Calculated properties

| Compound | Space group | Functional | Lowest optical phonon at the zone centre (negative if imaginary) [cm⁻¹] |
|---|---|---|---|
| CaPtPdGe2 | I-4m2, no. 119 | HSE06 hybrid DFT | 57.78 |
| MgTiF6 (magnesium hexafluorotitanate) | Fm-3m, no. 225 | MACE-MPA-0 (machine-learned potential) | 12.39 |